AgNCO [Pm], Pm ordered phase, 100% dissimilar pairs
functional: HSE06+D3(BJ)
remark: doubtful: it includes the strain energy of another functional's geometry
relative energy E_rel (reference: P21/m ordering): 57.55 meV atom⁻¹

SbSeCl [Cm]
functional: HSE06+D3(BJ)
remark: doubtful: it includes the strain energy of another functional's geometry
relative energy E_rel (reference: P21/m ordering): -1.113 meV atom⁻¹

SnCdSTe [P1]
functional: DFT-PBEsol
relative energy E_rel (reference: P21/m ordering): 2.056 meV atom⁻¹